| formula | space group | case | method | remark | result |
|---|---|---|---|---|---|
| orthorhombic Mn5Co6In | Cmmm | - | r²SCAN | - | density of electronic states g(E) within roughly 0.4 eV on either side of the Fermi level 0.759 states/eV per atom; degree of spin polarisation around EF 43.51 %; largest single-site spin moment (m_max) 3.240 μB |
| monoclinic Cd3Zn3SeTe5 | P2/m | - | MS-PBEl | - | density of electronic states g(E) within roughly 0.4 eV on either side of the Fermi level 0.338 states/eV per atom |
| NiAg8In5 | Amm2 | at 5 GPa | r²SCAN | - | density of electronic states g(E) within roughly 0.4 eV on either side of the Fermi level 0.314 states/eV per atom |
| tetragonal Fe4PdPtB4 | P4/m | no spin | PBEsol+SOC | - | density of electronic states g(E) within roughly 0.4 eV on either side of the Fermi level 1.161 states/eV per atom; energy difference E − E(FM start) 154.4 meV per Fe atom |
| rhombohedral MnRu2Ga | R-3m | +1.5% biaxial strain in the (10-10) plane | r²SCAN | - | density of electronic states g(E) within roughly 0.4 eV on either side of the Fermi level 0.570 states/eV per atom; largest single-site spin moment (m_max) 3.155 μB; strain energy 8.310 meV per atom; average in-plane stress (tensile positive) 6.443 GPa |
| cubic BaWO3 | Pm-3m | - | PBEsol | - | density of electronic states g(E) within roughly 0.4 eV on either side of the Fermi level 0.336 states/eV per atom |
| tetragonal Ta4FeP | P4/mcc | +2.4% biaxial strain in the (001) plane | PBEsol | - | density of electronic states g(E) within roughly 0.4 eV on either side of the Fermi level 0.900 states/eV per atom; strain energy 22.13 meV per atom; average in-plane stress (tensile positive) 9.199 GPa |
| rhombohedral InGa6N4As3 | R3m | -1% biaxial strain in the (0001) plane | PBEsol | - | density of electronic states g(E) within roughly 0.4 eV on either side of the Fermi level 0.132 states/eV per atom; strain energy 1.830 meV per atom; average in-plane stress (tensile positive) -1.904 GPa |
| cubic Au12Zn3Cu | Im-3m | +2.4% biaxial strain in the (001) plane | LDA (VWN) | doubtful: the k-mesh, or the interpolation on it, may be too coarse | density of electronic states g(E) within roughly 0.4 eV on either side of the Fermi level 0.328 states/eV per atom |
| rhombohedral Ca3Ni7SiGe | R-3m | R-3m order with 0% unlike pairs | r²SCAN | - | density of electronic states g(E) within roughly 0.4 eV on either side of the Fermi level 0.547 states/eV per atom; energy relative to the ordered R3m structure -3.394 meV per atom |
| Ta3Y2S6 | R32 | - | OFR2 | - | density of electronic states g(E) within roughly 0.4 eV on either side of the Fermi level 0.583 states/eV per atom |
| CaCdCu4O6 | Pmm2 | -0.5% biaxial strain in the (001) plane | vdW-DF3-opt1 | - | density of electronic states g(E) within roughly 0.4 eV on either side of the Fermi level 0.286 states/eV per atom |
| orthorhombic LuFeSi | Pnma | - | PBEsol | - | density of electronic states g(E) within roughly 0.4 eV on either side of the Fermi level 0.985 states/eV per atom; modulus of rigidity (Hill average) 66.81 GPa; E_Hill 173.0 GPa; νH 0.295; polycrystalline longitudinal sound velocity 4.944 km/s; transverse sound velocity vt of the polycrystalline aggregate 2.667 km/s |
| trigonal ordered Sn1.75Si0.25C | P3m1 | - | LDA | - | density of electronic states g(E) within roughly 0.4 eV on either side of the Fermi level 0.285 states/eV per atom |
| rhombohedral Sc3Ag3VTe8 | R-3m | at 1.5 GPa | HSE06 | - | density of electronic states g(E) within roughly 0.4 eV on either side of the Fermi level 0.183 states/eV per atom; degree of spin polarisation around EF 11.02 %; largest single-site spin moment (m_max) 2.008 μB |
| ζ-FeZn13 | - | +1.2% biaxial strain in the (001) plane | PBEsol | - | density of electronic states g(E) within roughly 0.4 eV on either side of the Fermi level 0.284 states/eV per atom; average in-plane stress (tensile positive) 2.151 GPa |